Formula	Space group	Case	Theory	Result
Hg₂Sb₂Te₅	P3̄m1	neutral Hg_Te (next to 6 Hg), supercell of 36 atoms	PBE+D3(BJ)	DOS near EF (about ±0.4 eV) 0.336 states/eV per atom
α-tungsten monoboride	-	Ta_W, 12.5% Ta doping	LDA	cell length a 3.108 Å; lattice parameter c 16.85 Å; average of the 7 shortest interatomic distances from the doping site 2.350 Å; change in cell volume per atom 0.866 %
ZrHf₂Se₆	C2/m	2D sheet, 1-layer	LDA	conduction band minimum below the vacuum level 5.3 eV
tantalum pentoxide	Cmmm	P_O (site 1 of 3), substituted fraction x = 1/20	LDA	cell length a 3.840 Å; b 12.89 Å; lattice parameter c 3.912 Å; average of the 2 shortest interatomic distances from the doping site 2.012 Å; change in cell volume per atom 1.614 %